First-principles data

| formula | symmetry | case | theory | remark | apparent c-axis diffusion activation energy at 300 °C, Ni antisite–vacancy complex mechanism, formation plus migration [eV] |
|---|---|---|---|---|---|
| orthorhombic Al3 Ni5 | Cmmm | Ni-rich by 0.2 at.%, lattice parameter a smaller than b | r²SCAN + dilute-defect thermodynamics | this method missed its lab check on diffusion in compounds; a lower form of the defect may exist | 2.90 |